First-principles data

| compound | system | functional | remark | outward kinetic energy left to the Br once it has escaped (estimated after a recoil of 5.108 eV) [eV] | outward kinetic energy left to the Br once it has escaped (estimated after a recoil of 5.894 eV) [eV] |
|---|---|---|---|---|---|
| OH-bearing amorphous InGaZnO$_{4}$ in reconstructed form, with OH exchanged for Br at 1.7 per nm² | recoil ejection of Br from the surface, bromine at a depth of 0.85 Å from the slab's highest atom, attached through 1 Br–Ga bond, recoiling perpendicularly outward, 0 K, 1.16 nm² cell | r2SCAN molecular dynamics | not checked against measurements; a learned potential made the glass | 0.23 | 1.16 |